At the DFT (PBEsol) level, Hf substituting for Bi in K2AgBiSb2 (P-4m2) (1 in 4) shows a substitutional energy of -1.55 eV.
According to SevenNet-0 (machine-learned potential), Co₃Pd₂ (C2/m, monoclinic) has an E_f of 0.07 eV/atom.
At the DFT (PBE) level, BaSrPt₂Sb₆ (Amm2, orthorhombic) shows a density ρ of 7.923 g/cm^3, a mean NN distance of 2.874 Å, a length of lattice vector a of 7.497 Å, a cell length b of 7.514 Å, a c-axis length of 10.01 Å and a mean interatomic distance between barium and its 18 nearest neighbouring atoms of 3.809 Å.
According to DFT (PBE), Ta5NbN3 (Cm) has an E_f of -0.93 eV/atom.
According to PET-OMat-S (machine-learned potential), SnSi₅N₈ (Pm, monoclinic) has an isotropic shear modulus μ (Hill approximation) of 87.97 GPa, an aggregate Young's modulus Y (VRH) of 226.2 GPa, a Hill-averaged Poisson ratio of 0.285 and a Vickers hardness predicted by an empirical model of 13.28 GPa.
According to r²SCAN+rVV10, the (010) surface of VWSi4 (Cmmm) (7.8 Å film) (remark: doubtful: it includes the strain energy of another functional's geometry) has a surface energy per unit area of 2.68 J/m2.
At the HSE06@PBE level, the (100) surface of InAl2P3 (Imm2) (7.9 Å film) shows a calculated energy gap of 2.25 eV.
At the DFT (PBE) level, MgZn₂Te₃ (P3m1, trigonal) shows an E_f of -0.59 eV/atom.
According to GFN1-xTB (tight binding), Se-site Sb in a sheet of W₃S₄Se₂ (doped with 25% antimony) has a calculated largest spacing between adjacent energy levels near the Fermi level of 1.105 eV and a calculated occupied-unoccupied gap of 0.000 eV.
According to DFT-LDA, Ga₄P₃N (P-43m, cubic) has a ΔH_mix relative to GaP (F-43m) and GaN (F-43m) of 157.4 meV atom⁻¹.
At the MACE-MPA-0 (machine-learned potential) level, SnGeSi4O12 (C2) shows an E_f of -2.52 eV/atom.
At the r2SCAN meta-GGA level, the (110) face of Ti₄CN₃ (P4/mmm, tetragonal) (film thickness 10.6 Å) shows a near-Fermi-level density of states (DOS, window half-width ≈ 0.2 eV) of 0.422 states/eV per atom.
According to DFT (PBE), the (110) face of AlB₂P₃ (Cmc2₁, orthorhombic) (film thickness 15.5 Å) has a mean NN distance of 2.030 Å, a film thickness (nucleus to nucleus) of 13.81 Å and a min. internuclear distance of 1.896 Å.
According to rev-vdW-DF2, a sheet of GeSb2S2Te2 (R3m) (1 layer) has an energy of cleavage of 0.37 J/m2.
At the RPBE level, the (001) face of B1 PbSe (film thickness 15.2 Å) shows an IP of 4.25 eV.
At the r2SCAN meta-GGA level, the (11-20) face of CoNi (P-6m2, hexagonal) (film thickness 6.1 Å) shows a total magnetic moment per atom of 1.35 Bohr magnetons per atom.